Simulation summary

| Formula | Symmetry | Case | Method | Remark | Result | experiment |
|---|---|---|---|---|---|---|
| HfTaB2 | P4/mmm | (110) surface, 4.7 Å film | r2SCAN meta-GGA | - | density of electronic states g(E) within roughly 0.2 eV on either side of the Fermi level 0.498 states/eV per atom | - |
| ordered Sn$_{0.5}$Ge$_{0.5}$ | P6$_{3}$mc | - | DFT-LDA | - | density of electronic states g(E) within roughly 0.4 eV on either side of the Fermi level 0.072 states/eV per atom | - |
| In4AsSb2P | Pm | neutral As vacancy, 32-atom cell | DFT (PBE) | - | average outward breathing displacement of the defect's nearest neighbours -0.145 Å; largest displacement of a host atom 1.028 Å | - |
| ordered Ta$_{0.25}$Nb$_{0.75}$Co$_{2}$ | R3m | Fe substituting for Co (Fe$_{\mathrm{Co}}$) (site 1 of 4), 12.5% Fe doping | PBE+rVV10L | - | density of electronic states g(E) within roughly 0.4 eV on either side of the Fermi level 1.463 states/eV per atom; spin polarisation near the Fermi level -5.93 %; net magnetic moment of the simulation cell (spin only) 2.206 Bohr magnetons; maximum atom-resolved spin moment 1.228 Bohr magnetons | - |
| Mg$_{5}$Ge | R32 | In substituting for Mg (In$_{\mathrm{Mg}}$) (next to 3 Ge and 9 Mg), site fraction 1/20 | DFT (PBE) | - | lattice parameter along the a axis 5.453 Å; unit-cell edge length c 15.13 Å; average bond length at the dopant site (12 nearest neighbors) 3.170 Å; relative change in volume per atom 0.878 % | - |
| GeSiO4 | P21/c | (010) surface, 8.7 Å film | PW91 | doubtful: it includes the strain energy of another functional's geometry | surface energy σ 0.95 J/m^2 | - |
| YLuO$_{3}$ | P6$_{3}$/mmc | (11$\bar{2}$0)-oriented surface, 5.5 Å thick film | DFT (PBEsol) | - | conduction band minimum below the vacuum level 1.88 eV | - |
| ordered Cd$_{0.75}$Hg$_{0.25}$Te | P$\bar{4}$3m | - | PET-MAD-S 1.6 (machine-learned potential) | - | compression modulus 38 GPa | - |
| Cd$_{2}$ZnTe$_{3}$ | I$\bar{4}$m2 | (100)-oriented surface, 9.0 Å thick film | LDA+U | - | E$_{vac}$ − E$_{VBM}$ 5.43 eV | - |
| MgScB$_{4}$ | Pmmm | neutral Sc-on-Mg antisite (Sc$_{\mathrm{Mg}}$), 24-site supercell, all Δμ = 0 relative to the elemental phases | DFT-LDA | doubtful: it includes the strain energy of another functional's geometry | formation energy -2.48 eV | - |
| ordered NbS$_{1.5}$Te$_{0.5}$ | Pmn2$_{1}$ | freestanding sheet, 3L | DFT (PBEsol) | doubtful | work function φ 5.83 eV | - |
| AlN | P$\bar{6}$m2 | - | rev-vdW-DF2 | - | ρ 2.864 g/cm3; mean distance to the closest neighbouring atom 1.819 Å; mean bond length at the Al site for 3-fold coordination 1.819 Å | AlN (cph, P63mc): density = 3.27 g/cm³ (from lattice parameter) |
| Fe$_{3}$PtPdNi | Amm2 | (010)-oriented surface, 7.4 Å thick film | DFT (PBEsol) | - | work function φ 4.82 eV | - |
| rock-salt LaTe | Fm-3m | - | rVV10 | - | density of electronic states g(E) within roughly 0.2 eV on either side of the Fermi level 0.709 states/eV per atom; avg. Fermi velocity v$_{F}$ 6.411 10⁵ m/s | - |
| SnSi9C2 | Cm | neutral H interstitial, 36-atom cell | DFT (PBEsol) | - | largest displacement of a host atom 0.909 Å | - |
| LiAuS | Fddd | neutral Li interstitial, 24-atom cell | DFT (PBE) | - | largest displacement of a host atom 0.409 Å | - |